- interstitial Y atom in organosilicate glass (SiCOH) with 25% CH$_{2}$ bridges, charge +3, mean over cells' lowest sites: r²SCAN (remark: the glass is a bond-switching model) Bader charge of Y 2.33 e, net spin moment 0.0 μB